{"compound": "scheelite-type ScVO4(001)", "space_group": "No. 88", "system": "7.9 Å slab", "method": "HISS", "E_vac − E_VBM [eV]": 9.60}
{"compound": "Sr2PtI", "space_group": "No. 11", "method": "r2SCAN+SOC", "calculated band-gap energy [eV]": 0.00}